First-principles data

| Crystal | Symmetry | System | lab value | Theory | Remark | Result |
|---|---|---|---|---|---|---|
| Ba2CaV2O8 | R-3m | - | - | AK13 | - | average electron effective mass 3.02 m_0 |
| tetragonal La$_2$Mn$_2$O$_3$Te$_2$ | I4/mmm | - | - | DFT-HSE06 | - | lattice parameter a 4.176 Å; unit-cell parameter c 20.78 Å; volumetric mass density 6.331 g/cm3; average nearest-neighbour interatomic distance 2.423 Å; shortest La nearest-neighbour distance 2.394 Å; largest La–ligand distance in the first coordination shell 2.394 Å |
| In2Ga4PAs5 | Pmm2 | -3.6% uniaxial strain along [001] | - | DFT-HSE06 | - | calculated min. direct gap 1.020 eV; energy relative to the unstrained structure 7.373 meV/atom; uniaxial tensile stress (negative in compression) -2.597 GPa |
| orthorhombic ordered Sn$_{0.125}$Ge$_{0.625}$Si$_{0.25}$ | Cmm2 | +3% biaxial strain in the (001) plane | - | PET-OMat-S (machine-learned potential) | without LO-TO splitting | highest-frequency Γ mode without LO–TO splitting 346 cm⁻¹ |
| VWSe2Te2 | P3m1 | on the lattice of TaWSe2Te2 | - | r²SCAN+rVV10 | - | minimum optical phonon frequency ω$_{min}$ at the Γ point (imaginary modes negative) 19.53 cm⁻¹ |
| β-ZrSi | Cmcm | +3% biaxial strain in the (010) plane, other dimensions held | unstrained ZrSi (B27, Pnma): band gap = 0 eV (metallic, no gap) | DFT-HSE06 | - | calculated energy gap 0.00 eV |
| orthorhombic ordered In$_{0.5}$Al$_{0.5}$S | Pnma | - | - | PET-OMat-S (machine-learned potential) | - | incompressibility 15 GPa |
| half-Heusler ZrPtPb | - | - | - | DFT-PBEsol | without LO-TO splitting | highest-frequency Γ mode without LO–TO splitting 175 cm⁻¹ |